Calculated properties

Cr3V3Nb4Si2 (space group P-6m2, hexagonal) was studied in DFT-r2SCAN, where its crystal density equals 7.20 g/cm^3, its signed distance to the hull of all other phases (positive above) equals 69 meV/atom, its atomisation energy per atom equals 5.26 eV/atom and its density of states at the Fermi level equals 0.61 per eV per atom.
RhY14Na2O14I14Br5 (space group P-1, triclinic) was studied in DFT-r2SCAN, where its crystal density equals 4.84 g/cm^3, its signed distance to the hull of all other phases (positive above) equals 77 meV/atom and its atomisation energy per atom equals 5.25 eV/atom.
Hg3ZnBeSe5 (space group P1) was studied in r2SCAN+rVV10, where its crystal density equals 7.22 g/cm^3, its signed distance to the hull of all other phases (positive above) equals 31 meV/atom and its atomisation energy per atom equals 2.61 eV/atom.
Within DFT-HSE06, LiAl7O2N6 (space group P2/m) is found to have a computed band gap Eg of 5.3 eV.
Within r2SCAN+rVV10, NaBa2La4Zn14Al6 (space group I4/mmm) is found to have a K0 of 39 GPa.
Within DFT-r2SCAN, the (100) surface plane of TiBa4N4 (space group P-1, triclinic) (remark: perhaps lowered by a distortion) is found to have a surface energy per unit area of 0.6 J/m2.
Within DFT-HSE06, Be4MgSrN4 (space group P4cc, tetragonal) is found to have a formation enthalpy of -1.0 eV/atom.
Zn2PbBa4Ge3O14 (space group P21, monoclinic) was studied in DFT-r2SCAN, where its crystal density equals 5.47 g/cm^3, its signed distance to the hull of all other phases (positive above) equals 35 meV/atom and its atomisation energy per atom equals 4.94 eV/atom.
Within r2SCAN+rVV10, Cs2Ir8BeAl5Ge2 (space group I4/mmm) is found to have a crystal density of 11.01 g/cm^3, a signed distance to the hull of all other phases (positive above) of 62 meV/atom, an atomisation energy per atom of 5.86 eV/atom and a density of states at the Fermi level of 0.37 per eV per atom.
Fe17V2O48P11 (space group P1, triclinic) was studied in r2SCAN+U, where its formation enthalpy equals -2.2 eV/atom.
In2BiO3F3 (space group P21212, orthorhombic) was studied in r2SCAN+rVV10, where its signed distance to the hull of all other phases (positive above) equals 30 meV/atom.
Within DFT-r2SCAN, Ir2W (space group P21/m, monoclinic) is found to have a cell volume per atom of 15 Å^3/atom.
Within r2SCAN+rVV10, Sn2Ho2O7 (space group Fd-3m, cubic) is found to have a rigidity modulus of 107 GPa and a tensile modulus of 271 GPa.
Al3Au4 (space group I4/mmm, tetragonal) was studied in DFT-r2SCAN, where its rigidity modulus equals 36 GPa and its tensile modulus equals 98 GPa.
Within DFT-HSE06, BiRbO3 (space group R-3, rhombohedral) is found to have a computed Eg (direct) of 2.82 eV, a computed electronic band gap Eg with SOC included of 2.69 eV, a crystal density of 6.21 g/cm^3 and a signed distance to the hull of all other phases (positive above) of -17 meV/atom.
MgS (space group P63/mmc) was studied in DFT-HSE06, where its computed band gap Eg equals 4.0 eV.
ordered Hf0.875Zr0.125O2 (space group I-4m2, tetragonal) was studied in DFT-HSE06, where its computed electronic band gap Eg with SOC included equals 6.23 eV.
Within DD-r2SCANH with spin-orbit coupling, Mg4Sr3ON4 (space group C2/m, monoclinic) is found to have a computed band gap Eg of 3.7 eV.
Within DFT-HSE06, Al2ZnCuSi3BN8 (space group Pc, monoclinic) is found to have a computed Eg (direct) of 4.32 eV, a crystal density of 4.29 g/cm^3 and a signed distance to the hull of all other phases (positive above) of 106 meV/atom.
TcFe2Co (space group Fm-3m) was studied in DFT-r2SCAN (remark: the magnetic order is undecided), where its net spin moment equals 0.0 μB per atom.
Within DFT-r2SCAN, GaRu2Dy2Si3 (space group Amm2, orthorhombic) is found to have a formation enthalpy of -0.9 eV/atom.
AlAuTe2 (space group I-42d, tetragonal) was studied in r2SCAN+rVV10, where its crystal density equals 6.73 g/cm^3 and its atomisation energy per atom equals 3.44 eV/atom.
The (12-32) surface plane of Y3Ba4F17 (space group R-3, rhombohedral) was studied in DFT-r2SCAN, where its surface energy per unit area equals 0.6 J/m2.
FeBaKS4 (space group Pnma, orthorhombic) was studied in r2SCAN+rVV10, where its computed band gap Eg equals 0.0 eV.